Simulation summary

Formula, Space group, observed, Method, Shear modulus [GPa], Young's modulus [GPa], Poisson ratio, Density [g/cm³], Hydrostatic bulk modulus [GPa], Universal anisotropy index
calcium lutetium oxide (CaLu2O4), Fd-3m, "CaLu2O4 (CaFe2O4 type, Pnma): density 8.09 g/cm³ (single crystal, X-ray diffraction)", DFT (r2SCAN), 51.7, 137, 0.32, 7.20, 130, 0.57
In5S5Br, Pmn2_1, -, DFT (r2SCAN), 19.0, 48.7, 0.28, 4.94, 35.3, 0.73
Hf3Pd5 intermetallic, P4/mmm, -, DFT (r2SCAN), 56.2, 152, 0.35, 12.9, 171, 1.1
In2ZnTe3S, P1, -, r2SCAN+rVV10, 17.8, 45.2, 0.27, 5.43, 32.2, 1.3
Am2OCl8, Immm, -, r2SCAN+rVV10, 5.4, 14.2, 0.33, 3.93, 9.5, 13
strontium platinum arsenide (Sr3Pt4As4), Pmmm, -, DFT (r2SCAN), 35.2, 93.3, 0.33, 9.38, 85.2, 1.1
GdCo3B2, P6/mmm, -, DFT (r2SCAN), 134, 330, 0.23, 9.06, 203, 0.08
Mg4CuAg intermetallic, I422, -, DFT (r2SCAN), 20.0, 53.8, 0.35, 3.89, 57.9, 5.0